[HSE06-D3(BJ)//r2SCAN+rVV10] Si(111) whose top-layer Si atoms each carry one H, etch step (*Si)3SiH + H2O(g) → (*Si)3Si(OH) + H2(g) (H2O replacing H), surface area of 1.15 nm² per cell (remark: not checked against measurements): initial-state adsorption energy E_ads (negative values indicate binding) = -0.12 eV, reaction energy from the separated reactants to the separated products = -0.46 eV, reaction energy with products still adsorbed, relative to the separated reactants = -0.52 eV, desorption energy of the gaseous reaction product = 0.06 eV
[rev-vdW-DF2//r2SCAN+rVV10] α-cristobalite SiO2(101) with 4.9 single Si-OH groups per nm², reaction OH* + CF3COOH → O2CCF3* + H2O (surface group's replacement), A = 1.63 nm² per surface cell (remark: not checked against measurements): binding energy before reaction (negative if bound) = -0.82 eV, reaction energy from separated reactants to separated products = 0.13 eV, energy change from the separated reactants to the separated products, at the energetically preferred site found = 0.06 eV, energy change from separated reactants to products still adsorbed on the surface = -0.35 eV, energy cost of desorbing the gaseous product from the surface = 0.48 eV